[r2SCAN] AlTi (P4/mmm), Ar bound to the Al vacancy (remark: not checked against measurements; run without spin, though r2SCAN would give the crystal moments): log10 of the vacancy concentration per host atom required to trap 50% of the Ar at 100 °C = -63.5, log10 of the vacancy concentration per host atom required to trap 50% of the Ar at 400 °C = -35.6, log10 of the vacancy concentration per host atom required to trap 50% of the Ar at 800 °C = -22.6
[r2SCAN+rVV10 on rescaled r2SCAN geometries] Al₃Ni₂ (P3̄m1), Ar bound to the Al vacancy, most stable of the nonequivalent Al vacancy sites (remark: not checked against measurements; includes the vacancy's move to another kind of site): log10 of the vacancy concentration per host atom required to trap 50% of the Ar at 100 °C = -48.5, log10 of the vacancy concentration per host atom required to trap 50% of the Ar at 400 °C = -27.4, log10 of the vacancy concentration per host atom required to trap 50% of the Ar at 800 °C = -17.6
[RPBE on rescaled r2SCAN geometries] RuO2 (P42/mnm), Ar trapped at a vacancy of Ru (remark: not checked against measurements; run without spin, though r2SCAN would give the crystal moments; the small cell strains the interstitial, raising its energy): log10 of the vacancy concentration per host atom required to trap 50% of the Ar at 100 °C = -57.9, log10 of the vacancy concentration per host atom required to trap 50% of the Ar at 400 °C = -32.1, log10 of the vacancy concentration per host atom required to trap 50% of the Ar at 800 °C = -20.1